{"compound": "V₂Sr₄Ba₃O₁₁", "space_group": "I4/mmm", "method": "r²SCAN+U+rVV10", "formation energy [eV atom⁻¹]": -2.98}
{"compound": "CsNp2O7", "space_group": "Pc", "method": "r²SCAN", "formation energy [eV atom⁻¹]": -2.73}
{"compound": "InNaTe₂", "space_group": "I4̄2d", "method": "r²SCAN+rVV10", "formation energy [eV atom⁻¹]": -0.71}
{"compound": "BeNa₂F₄", "space_group": "P3̄m1", "method": "PBE", "formation energy [eV atom⁻¹]": -2.96}